When HfSn₂O₆ (P4₂/mnm, tetragonal) (temperature: 300) is calculated with Boltzmann equation in the hybrid HSE06, the average lattice thermal conductivity at 300 K from the Boltzmann transport equation (HSE06) is 25.41 W m⁻¹ K⁻¹, the smallest principal value of the lattice thermal conductivity tensor at 300 K (HSE06) is 23.8 W m⁻¹ K⁻¹, the highest-to-lowest directional ratio of lattice thermal conductivity κl at 300 K obtained by solving the BTE with HSE06 is 1.20, the mode-averaged relative phonon linewidth ⟨Γ/ω⟩ (HSE06 + BTE, 300 K) is 0.95 % and the off-diagonal share of the lattice thermal conductivity at 300 K in an HSE06 BTE calculation is 1.45 %.
We ran anisotropic Eliashberg theory in r²SCAN on Pd₆Ag₂P (Fm3̄m, cubic) and found that its anisotropic Eliashberg Tc with the r2SCAN functional (incl. SOC correction, if any) is 0.0 K.
When magnesium cobaltite (P4₁22, tetragonal) is calculated with Boltzmann equation in r²SCAN, the relative coherence contribution to the lattice thermal conductivity at 300 K (BTE, r2SCAN) is 1.70 % and the average frequency-normalised phonon linewidth at 300 K (Boltzmann transport, r2SCAN) is 0.59 %.
We ran r2SCAN meta-GGA on beryllium phosphorus nitride (I4̄2d, tetragonal) (temperature: 300, grain: 20) and found that its c-axis κ_lat at 300 K from first-principles Boltzmann transport (r²SCAN) is 153.11 W m⁻¹ K⁻¹.